First-principles data

slab model of the tetragonal ZrO₂ (101) surface (P42/nmc, free-standing, 6 cation layers), indexed using lattice constants 3.6 × 3.6 × 5.2 Å, uncoated, 1 V_O and 2 Zr-site Nd per lateral cell of 45 Å², dopants confined to the second cation plane from the top / r²SCAN on r²SCAN+rVV10 geometries (remark: not checked against measurements) / solution energy (taking up hexagonal Nd2O3 and giving off monoclinic ZrO2) -0.510 eV per Nd / change on doping in the vacuum-level step (face near the dopants minus far face) -1.20 eV